I-atom loss on electron ionization of gaseous SnHI$_3$ (products: SnHI$_2$⁺ + I + 2 e⁻) was studied in PBE0-D3(BJ)//ωB97X-D3(BJ) (remark: not checked against measurements), where its 0 K thermochemical limit for the reaction equals 10.08 eV. the gas-phase ion-pair formation e⁻ + ScH(OMe)2 → Sc(OMe)2⁺ + H⁻ + e⁻ was studied in B2GP-PLYP-D3(BJ)//ωB97X-D3(BJ) (remark: not checked against measurements), where its 0 K thermochemical limit for the reaction equals 8.19 eV.